According to DFT-PBEsol, a two-dimensional crystal of PtSe$_{2}$ (under an in-plane biaxial strain of +1.5%) has an energy relative to the unstrained structure of 4.684 meV/atom and an average in-plane stress (tensile positive) of 1.364 N/m.
As measured, WO3 (P21/c) has an electron mass of 0.9 m_e (298 K, approximate value). According to DFT-r2SCAN, WO$_{3}$ in Pm$\bar{3}$m, no. 221 (remark: doubtful) has an electron effective mass of 0.26 m₀.
According to MACE-MPA-0 (machine-learned potential), VAlCr$_{2}$Se$_{6}$ in R3, no. 146 has an elastic tensor component C$_{44}$ of 34.96 GPa, a Poisson's ratio (Voigt–Reuss–Hill average) of 0.218, a v$_{L}$ (polycrystal) of 4.370 km/s, a transverse elastic wave velocity in the polycrystal of 2.625 km/s and a Debye temperature from elastic constants of 315.3 K.
At the r2SCAN+rVV10 level, ordered In$_{0.75}$Ga$_{0.25}$Te$_{0.5}$Se$_{0.5}$ in P3m1, no. 156 shows an electron effective mass of 0.09 m₀.